Computed values

Formula, Symmetry, Case, Method, Theoretical smallest direct gap [eV]
Cs2LaAgI6, -, "(10-10) thin film, about 7 Å thick, with Cl for the outermost I", HSE06, 3.815
orthorhombic Sr2Zn3O5, Immm, "(010) facet, 4.2 Å film", PBEsol, 1.980